Task: estimate the r2SCAN result for Sc₃Hf₂Al₃ (space group Immm).
Answer: imaginary part of the interband dielectric function at 3 eV 15 and imaginary part of the interband dielectric function at 5 eV 7.3

Task: estimate the r2SCAN result for PdPtZn (space group Cmcm).
Answer: imaginary part of the interband dielectric function at 3 eV 9.4 and imaginary part of the interband dielectric function at 5 eV 5.5

Task: estimate the r2SCAN result for Ca5Pd4 (space group C2/m).
Answer: imaginary part of the interband dielectric function at 0.5 eV 58, imaginary part of the interband dielectric function at 0.75 eV 39, imaginary part of the interband dielectric function at 1 eV 29, imaginary part of the interband dielectric function at 1.25 eV 25, imaginary part of the interband dielectric function at 1.5 eV 17 and imaginary part of the interband dielectric function at 2 eV 8.9

Task: estimate the r2SCAN result for Zr6NiSn2H10 (space group P-62c).
Answer: imaginary part of the interband dielectric function at 0.5 eV 71, imaginary part of the interband dielectric function at 0.75 eV 52, imaginary part of the interband dielectric function at 1 eV 37, imaginary part of the interband dielectric function at 1.25 eV 30, imaginary part of the interband dielectric function at 1.5 eV 25 and imaginary part of the interband dielectric function at 2 eV 19